{"compound": "the reaction Ru(acac)2(CO)2* + O* → Ru(acac)(CO)2* + CH3C(O)2CHC(CH3)O* on Ru(10-15)", "system": "acac: acetylacetonate", "method": "harmonic transition-state theory on optB88-vdW//rev-vdW-DF2", "remark": "the same calculation in rev-vdW-DF2 missed its lab check on barriers; the barrier may be far too high, as the path may not begin at the reactant's lowest pose; DFT didn't follow the whole path", "common logarithm of the rate constant of the forward reaction in s⁻¹ per site, at 200 °C and unit coverages": -3.4, "common logarithm of the rate constant of the forward reaction in s⁻¹ per site, at 300 °C and unit coverages": -0.5, "common logarithm of the rate constant of the forward reaction in s⁻¹ per site, at 400 °C and unit coverages": 1.5}
{"compound": "bond scission of adsorbed NHN that gives NH* and N* on rhodium (100)", "method": "harmonic transition-state theory on r2SCAN+rVV10//rev-vdW-DF2", "remark": "the same calculation in rev-vdW-DF2 missed its lab check on barriers", "log10 of the forward rate constant in s⁻¹ at 200 °C": 4.3, "log10 of the forward rate constant in s⁻¹ at 300 °C": 5.9, "log10 of the forward rate constant in s⁻¹ at 400 °C": 7.0, "log10 of the reverse reaction rate per site in s⁻¹ at unit coverages and 300 °C": -4.4}
{"compound": "Si2H6* → SiH3SiH2* + H* on Ni/Si-terminated NiSi(111) with 1.9 Me-amd per nm²", "system": "1.54 nm² cell, Me-amd: N,N'-dimethylacetamidinate", "method": "harmonic transition-state theory on RPBE//rev-vdW-DF2", "remark": "an adsorbed state may be short-lived; the layer rearranges into a higher form than its reference, and a lower one may exist; the search may have missed a lower arrangement of the layer; getting through the layer probably has a higher barrier; the reactant is unbound in this method, so this means little", "log10 of the forward rate constant in s⁻¹ at 200 °C": 9.3, "log10 of the forward rate constant in s⁻¹ at 300 °C": 9.7, "log10 of the forward rate constant in s⁻¹ at 400 °C": 9.9}
{"compound": "bond scission of adsorbed CH2CH2CO that gives CHCH2CO* and H* on iridium (100)", "method": "harmonic transition-state theory on RPBE//rev-vdW-DF2", "log10 of the forward rate constant in s⁻¹ at 200 °C": 11.3, "log10 of the forward rate constant in s⁻¹ at 300 °C": 11.7, "log10 of the forward rate constant in s⁻¹ at 400 °C": 12.1, "log10 of the reverse reaction rate per site in s⁻¹ at unit coverages and 300 °C": 7.8}
{"compound": "Si3H8* + F* -> SiH3SiH2SiH2* + HF* on Si/Ti-terminated C54 TiSi2 (131) (lattice parameters a < b < c)", "method": "harmonic transition-state theory on rev-vdW-DF2", "remark": "this method missed its lab check on barriers; only an estimate, as no saddle converged; further bonds break past the saddle", "common logarithm of the rate constant of the forward reaction in s⁻¹ per site, at 200 °C and unit coverages": -7.1, "common logarithm of the rate constant of the forward reaction in s⁻¹ per site, at 300 °C and unit coverages": -3.5, "common logarithm of the rate constant of the forward reaction in s⁻¹ per site, at 400 °C and unit coverages": -0.9}
{"compound": "reaction WH2Cp2* → WH2(Cp)* + (Cp)* on W(110)", "method": "harmonic transition-state theory on r2SCAN+rVV10//rev-vdW-DF2", "remark": "the same calculation in rev-vdW-DF2 missed its lab check on barriers; an adsorbate's ring lies on the surface, and has nearly left its metal; the barrier may be too low, as DFT didn't follow the whole path; the barrier may be far too high, as the path may not begin at the reactant's lowest pose; it probably has a faster way to split", "log10 of the forward rate constant in s⁻¹ at 200 °C": 8.6, "log10 of the forward rate constant in s⁻¹ at 300 °C": 9.4, "log10 of the forward rate constant in s⁻¹ at 400 °C": 9.9}
{"compound": "CH3NH2(ads) → CH3NH(ads) + H(ads) on Al-terminated Ni2Al3(10-11)", "method": "harmonic transition-state theory on optB88-vdW//rev-vdW-DF2", "remark": "the same calculation in rev-vdW-DF2 missed its lab check on barriers", "log10 of the forward rate constant in s⁻¹ at 200 °C": 6.8, "log10 of the forward rate constant in s⁻¹ at 300 °C": 7.9, "log10 of the forward rate constant in s⁻¹ at 400 °C": 8.6, "log10 of the reverse reaction rate per site in s⁻¹ at unit coverages and 300 °C": -1.3, "log₁₀ of the surface reaction probability per collision from the gas phase at 300 °C": 0.0}
{"compound": "the reaction CHOH* → HCO* + H* on Si/Ti-terminated Ti5Si3(0001)", "method": "harmonic transition-state theory on r2SCAN+rVV10//rev-vdW-DF2", "remark": "the same calculation in rev-vdW-DF2 missed its lab check on barriers; run without spin, with rev-vdW-DF2's change with spin added; the program warned about an electronic state", "log10 of the forward rate constant in s⁻¹ at 200 °C": 7.8, "log10 of the forward rate constant in s⁻¹ at 300 °C": 8.8, "log10 of the forward rate constant in s⁻¹ at 400 °C": 9.5, "log10 of the reverse reaction rate per site in s⁻¹ at unit coverages and 300 °C": -12.8}
{"compound": "surface step H2* → 2 H* over mixed Al/Co-terminated CoAl(110) carrying 7.7 Cl per nm²", "system": "0.91 nm² cell", "method": "harmonic transition-state theory on RPBE//rev-vdW-DF2", "remark": "it may split as it lands; the program warned about an electronic state", "log10 of the forward rate constant in s⁻¹ at 200 °C": -4.4, "log10 of the forward rate constant in s⁻¹ at 300 °C": -2.0, "log10 of the forward rate constant in s⁻¹ at 400 °C": -0.3}
{"compound": "N2O* → NO* + N* on acac-precovered Mo(110) (2.3 acac/nm²)", "system": "1.75 nm² cell, acac: acetylacetonate", "method": "harmonic transition-state theory on rev-vdW-DF2", "remark": "this method missed its lab check on clean surfaces' barriers; the layer rearranges into a higher form than its reference, and a lower one may exist; an adsorbed state may be short-lived; it may split as it lands; the layer has a lower arrangement that the search missed; the barrier may be too high, as the path starts above the reactants' lowest state", "log10 of the forward rate constant in s⁻¹ at 200 °C": 5.0, "log10 of the forward rate constant in s⁻¹ at 300 °C": 6.4, "log10 of the forward rate constant in s⁻¹ at 400 °C": 7.4}
{"compound": "CCH2NH2* → CCHNH2* + H* on Co/Si-terminated CoSi2(110)", "method": "harmonic transition-state theory on r2SCAN+rVV10//rev-vdW-DF2", "remark": "the same calculation in rev-vdW-DF2 missed its lab check on barriers", "log10 of the forward rate constant in s⁻¹ at 200 °C": 4.7, "log10 of the forward rate constant in s⁻¹ at 300 °C": 6.3, "log10 of the forward rate constant in s⁻¹ at 400 °C": 7.4, "log10 of the reverse reaction rate per site in s⁻¹ at unit coverages and 300 °C": 6.4}
{"compound": "dissociation of adsorbed Si3H8 into SiH3SiH2SiH2* and H* on the Co/Si-terminated (100) surface of CoSi at a Cp precoverage of 1.9 nm⁻²", "system": "1.56 nm² cell", "method": "harmonic transition-state theory on optB88-vdW//rev-vdW-DF2", "remark": "the same calculation in rev-vdW-DF2 missed its lab check on clean surfaces' barriers; an adsorbate has partly split; an adsorbed state may be short-lived; it may split as it lands", "log10 of the forward rate constant in s⁻¹ at 200 °C": 10.8, "log10 of the forward rate constant in s⁻¹ at 300 °C": 11.3, "log10 of the forward rate constant in s⁻¹ at 400 °C": 11.6}
{"compound": "the reaction Hf(NH2)Br3* → Hf(HBr)(NH)Br2* on Hf/N-terminated HfN(100)", "method": "harmonic transition-state theory on RPBE//rev-vdW-DF2", "log10 of the forward rate constant in s⁻¹ at 200 °C": -13.8, "log10 of the forward rate constant in s⁻¹ at 300 °C": -8.9, "log10 of the forward rate constant in s⁻¹ at 400 °C": -5.4, "base-10 logarithm of the reverse reaction rate constant in s⁻¹ at 300 °C": 13.1}
{"compound": "dissociation step Mo(PF3)6(ad) → Mo(PF3)5(ad) + PF3(ad) on β-Mo2N(001) with mixed Mo/N termination", "method": "harmonic transition-state theory on r2SCAN+rVV10//rev-vdW-DF2", "remark": "the same calculation in rev-vdW-DF2 missed its lab check on barriers; a lower path, on which other bonds change too, may exist; only an estimate, as no saddle converged; further bonds break past the saddle", "log10 of the forward rate constant in s⁻¹ at 200 °C": 5.5, "log10 of the forward rate constant in s⁻¹ at 300 °C": 6.6, "log10 of the forward rate constant in s⁻¹ at 400 °C": 7.4, "log10 of the reverse reaction rate per site in s⁻¹ at unit coverages and 300 °C": -17.2, "log₁₀ of the surface reaction probability per collision from the gas phase at 300 °C": -3.3}
{"compound": "the reaction Zr(CH3O)(MeCp)2(CH3)* + H* → Zr(CH3O)(MeCp)2* + CH4* on Si-terminated ZrSi2(021) (axes c < a < b)", "method": "harmonic transition-state theory on RPBE//rev-vdW-DF2", "remark": "the saddle is only one stage's, and another may be higher; DFT didn't follow the whole path", "common logarithm of the rate constant of the forward reaction in s⁻¹ per site, at 200 °C and unit coverages": -0.9, "common logarithm of the rate constant of the forward reaction in s⁻¹ per site, at 300 °C and unit coverages": 1.7, "common logarithm of the rate constant of the forward reaction in s⁻¹ per site, at 400 °C and unit coverages": 3.5, "log10 of the reverse reaction rate per site in s⁻¹ at unit coverages and 300 °C": -1.1}
{"compound": "reaction Ru(acac)2(CO)2* → Ru(acac)(CO)2* + acac* on Al-terminated RuAl(100)", "system": "acac: acetylacetonate", "method": "harmonic transition-state theory on rev-vdW-DF2", "remark": "this method missed its lab check on barriers; the barrier may be far too high, as the path may not begin at the reactant's lowest pose", "log10 of the forward rate constant in s⁻¹ at 200 °C": 3.3, "log10 of the forward rate constant in s⁻¹ at 300 °C": 5.1, "log10 of the forward rate constant in s⁻¹ at 400 °C": 6.3}